ZrV₂N₃ (I4/mmm), at the lattice parameters of ZrTi₂N₃ by DFT-LDA => calculated E_gap 0.0 eV
HfPt₂Se₆ (P-3m1), under uniaxial strain of +1% in the [1-100] direction, other dimensions fixed by vdW-DF => calculated E_gap 0.0 eV
BaFe₂HfO₆ (P4/mmm), at the lattice parameters of BaAl₂HfO₆ by GGA-PBEsol => near-Fermi-level density of states (DOS, window half-width ≈ 0.2 eV) 0.507 states/eV per atom, degree of spin polarisation around EF -48.61 %, largest local spin magnetic moment μ_spin 1.794 μ_B
MgTe (Fm-3m), started as P3121 by PBE+D3(BJ) => modulus of rigidity (Hill average) 36.34 GPa, VRH Young's modulus 89.31 GPa, elastic stiffness constant C11 111.5 GPa, elastic stiffness constant C12 26.63 GPa, elastic stiffness constant C44 32.76 GPa, ΔE relative to the B1 phase 1.84 meV per atom
BaMoO2S (P4/mmm) by r²SCAN => near-Fermi-level density of states (DOS, window half-width ≈ 0.2 eV) 0.444 states/eV per atom
CaLaBi₂O₆ (Fm-3m) by MACE-MPA-0 (machine-learned potential) (remark: without LO-TO splitting) => maximum zone-center phonon frequency (no LO-TO splitting) 671 1/cm
In4P2AsSb (Cm) by GGA-PBEsol => elastic Debye temperature θD 243.9 K
LiMnO₂ (lithium manganese(III) oxide) (P-1) by GGA-PBE => net magnetic moment μ 0.0 μ_B/atom
YSc (P-6m2), biaxial ε∥ = -2.4%, (0001) plane by GGA-PBEsol => lattice parameter along the a axis 3.363 Å, lattice parameter c 5.402 Å, mass density 4.200 g/cm3, mean nearest-neighbour (NN) spacing 3.327 Å, minimum first-shell distance around Y 3.327 Å, longest center-to-vertex distance in the Y coordination polyhedron 3.363 Å
GeSiO4 (P2/c), -1% biaxial strain in the (001) plane by GGA-PBE => average electron effective mass 0.32 m_0
SnC (tin carbide) (P6₃mc), at 4 GPa by PBE+rVV10L => calculated E_gap 1.0 eV
Cu₃Ge (copper germanide) (Pm-3m) by PET-OMat-S (machine-learned potential) => ΔEf 0.0 eV/atom
HfZr₃N₄ (P-6m2), biaxially strained by -2.25% in the (0001) plane, cell otherwise fixed by GGA-PBEsol => mean nearest-neighbour (NN) spacing 2.232 Å, minimum first-shell distance around Hf 2.220 Å, longest center-to-vertex distance in the Hf coordination polyhedron 2.220 Å
Mo2SSe3, sheet, -0.75% biaxial strain in its plane by PBE0@PBE (remark: doubtful) => valence band maximum below the vacuum level 6.1 eV
BaSrTi₂O₆ (BST50) (Amm2), under uniaxial strain of -1.5% in the [010] direction by GGA-PBE => volume per atom 13 Å³ per atom
HgZnAsI (P3m1) by revPBE+D3(BJ) (remark: doubtful: it includes the strain energy of another functional's geometry) => ΔEf -0.2 eV/atom